amorphous InGaZnO4, O atom (bonded to 2 In and 2 Zn; 3.68 Å from the defect) at an O vacancy holding one H (charge +1; as H on metal; the missing O was bonded to 3 In and 1 Zn; nearest metals Zn at 1.8 Å, In at 2.2 Å, In at 2.3 Å, In at 2.5 Å and Zn at 3.0 Å) / r²SCAN (remark: not checked against measurements; a learned potential made the glass; without the cell's charged background, about 0.2 eV higher per unit of positive charge; with the core hole its sign may differ) / initial-state O 1s core-level shift (CLS) from the mean O binding energy in the defect-free film 0.18 eV / defect-induced initial-state shift in the O 1s binding energy of the same atom 0.25 eV